Computed values

Task: estimate the r2SCAN result for PbHgTeO₆ (space group P3̄1c, trigonal).
Answer: Pb 6s orbital occupancy per atom 0.9, centroid of the occupied Pb 6s PDOS (E_VBM = 0) -7.16 eV, Pb 6p orbital occupancy per atom 0.9, centroid of the occupied Pb 6p PDOS (E_VBM = 0) -3.65 eV, Hg 5d orbital occupancy per atom 9.9 and centroid of the occupied Hg 5d PDOS (E_VBM = 0) -4.43 eV

Task: estimate the r2SCAN result for SrRh₂SnSb (space group P4/nmm, tetragonal).
Answer: Rh 4d orbital occupancy per atom 8.6, band center ε_4d − EF of occupied Rh states -2.46 eV, Sn 5s orbital occupancy per atom 1.4, band center ε_5s − EF of occupied Sn states -7.77 eV, Sn 5p orbital occupancy per atom 2.8 and band center ε_5p − EF of occupied Sn states -3.10 eV

Task: estimate the r2SCAN result for Sr2ZrF8 (space group I-42m).
Answer: Zr 4d orbital occupancy per atom 1.4, centroid of the occupied Zr 4d PDOS (E_VBM = 0) -2.55 eV, F 2p orbital occupancy per atom 5.7 and centroid of the occupied F 2p PDOS (E_VBM = 0) -1.25 eV

Q: What does r2SCAN+rVV10 give for CsRb₃In₂I₆ (space group C2/m, monoclinic)?
A: The Cs 5p orbital occupancy per atom is 6.0, the centroid of the occupied Cs 5p PDOS (E_VBM = 0) is -7.65 eV, the Rb 4p orbital occupancy per atom is 6.0, the centroid of the occupied Rb 4p PDOS (E_VBM = 0) is -10.32 eV, the In 5s orbital occupancy per atom is 2.0 and the centroid of the occupied In 5s PDOS (E_VBM = 0) is -2.44 eV.

Task: estimate the r2SCAN result for RbK₂ZrF₇ (space group Cm, monoclinic).
Answer: Rb 4p orbital occupancy per atom 6.0, centroid of the occupied Rb 4p PDOS (E_VBM = 0) -6.91 eV, K 3p orbital occupancy per atom 6.0, centroid of the occupied K 3p PDOS (E_VBM = 0) -9.35 eV, Zr 4d orbital occupancy per atom 1.5 and centroid of the occupied Zr 4d PDOS (E_VBM = 0) -2.31 eV

Q: What does r2SCAN give for Ta5Ru6Sb (space group Immm)?
A: The Sb 5p orbital occupancy per atom is 3.3 and the band center ε_5p − EF of occupied Sb states is -5.25 eV.

Task: estimate the r2SCAN result for Ti₄AgGa₅ (space group P4/mmm, tetragonal).
Answer: Ti 3d orbital occupancy per atom 3.0, band center ε_3d − EF of occupied Ti states -1.52 eV, Ag 4d orbital occupancy per atom 9.7, band center ε_4d − EF of occupied Ag states -5.60 eV, Ga 4s orbital occupancy per atom 1.1 and band center ε_4s − EF of occupied Ga states -7.02 eV

Task: estimate the r2SCAN result for Ag₂MnV₂Se₆ (space group C2/m, monoclinic).
Answer: Ag 4d orbital occupancy per atom 9.8, band center ε_4d − EF of occupied Ag states -3.96 eV, Mn 3d orbital occupancy per atom 5.3, band center ε_3d − EF of occupied Mn states -3.66 eV, V 3d orbital occupancy per atom 3.7 and band center ε_3d − EF of occupied V states -1.81 eV

Task: estimate the r2SCAN result for AgZn₈Ga₂ (space group C2/m, monoclinic).
Answer: Ga 4p orbital occupancy per atom 3.0 and band center ε_4p − EF of occupied Ga states -4.11 eV

Task: estimate the r2SCAN+rVV10 result for CsRbK₂I₄ (space group P2/m, monoclinic).
Answer: I 5p orbital occupancy per atom 5.7 and centroid of the occupied I 5p PDOS (E_VBM = 0) -0.50 eV

Task: estimate the r2SCAN result for Y(CO3)(OH) (space group P212121).
Answer: O 2p orbital occupancy per atom 4.8 and centroid of the occupied O 2p PDOS (E_VBM = 0) -2.81 eV

Task: estimate the r2SCAN result for Ca3Pd7P2 (space group Cmmm).
Answer: Pd 4d orbital occupancy per atom 9.4, band center ε_4d − EF of occupied Pd states -3.19 eV, P 3p orbital occupancy per atom 3.8 and band center ε_3p − EF of occupied P states -4.56 eV

Q: What does r2SCAN+rVV10 give for C₁₁H₁₃BrO₂Se (space group Cc, monoclinic)?
A: The C 2p orbital occupancy per atom is 2.7, the centroid of the occupied C 2p PDOS (E_VBM = 0) is -5.79 eV, the H 1s orbital occupancy per atom is 0.6, the centroid of the occupied H 1s PDOS (E_VBM = 0) is -6.06 eV, the O 2p orbital occupancy per atom is 4.1 and the centroid of the occupied O 2p PDOS (E_VBM = 0) is -5.27 eV.

Task: estimate the r2SCAN+U result for Cu2CoSeO6 (space group C2/c).
Answer: Cu 3d orbital occupancy per atom 9.2, centroid of the occupied Cu 3d PDOS (E_VBM = 0) -3.76 eV, Co 3d orbital occupancy per atom 7.2, centroid of the occupied Co 3d PDOS (E_VBM = 0) -2.71 eV, Se 4p orbital occupancy per atom 1.5 and centroid of the occupied Se 4p PDOS (E_VBM = 0) -7.07 eV

Task: estimate the r2SCAN result for BaCoRhAs₂ (space group I4̄m2, tetragonal).
Answer: As 4s orbital occupancy per atom 1.7, band center ε_4s − EF of occupied As states -11.74 eV, As 4p orbital occupancy per atom 4.0 and band center ε_4p − EF of occupied As states -3.90 eV

Task: estimate the r2SCAN result for Lu₂FeGa₈ (space group P4/mmm, tetragonal).
Answer: Ga 4s orbital occupancy per atom 1.1, band center ε_4s − EF of occupied Ga states -6.59 eV, Ga 4p orbital occupancy per atom 2.0 and band center ε_4p − EF of occupied Ga states -3.78 eV